Calculated properties

According to DFT (r2SCAN), a neutral Li vacancy (V_Li) (site 6 of 6) in lithium orthotantalate in No. 13 (vs. pure elements, 48 atoms/cell) has a formation energy of 5.45 eV.
According to sX-LDA, BaP₂SrZn(1 0 0) surface in No. 36 (thickness t = 8.5 Å) has a calculated smallest direct gap of 0.860 eV.